When the orthorhombic InY3Se6 (131) surface (Cmc2_1) is calculated with r2SCAN+rVV10, the surface energy is 0.7 J m-2.
When CdSiP2 (I-42d) is measured, the smallest direct gap is 2.65 eV (chalcopyrite, 293 K, thermoreflectance) and the density is 4 g/cm³ (chalcopyrite). We ran DFT-HSE06 on chalcopyrite CdSiP2 and found that its calculated minimum direct energy gap is 2.02 eV, its density ρ is 3.96 g cm⁻³ and its formation energy with respect to competing phases is -102 meV per atom.
We ran DFT-r2SCAN on the (101) surface of MgAg6Sn (P4/mmm) and found that its surface energy is 0.9 J m-2.
We ran DFT-r2SCAN on the (112) surface of HfIrGe (Pnma) and found that its work function Φ is 4.5 eV.